r²SCAN run on chalcopyrite CuAlS2 in I-42d, +0.5% biaxial strain in the (001) plane finished: electron effective mass m* = 0.43 m_0; vs experiment: unstrained CuAlS2 (I-42d): electron mass = 0.12 m_e (single crystal, exciton reflectivity analysis)
BEEF-vdW run on Zr3TaC2N2 in R-3m (remark: doubtful: it includes the strain energy of another functional's geometry) finished: formation energy = -1.27 eV/atom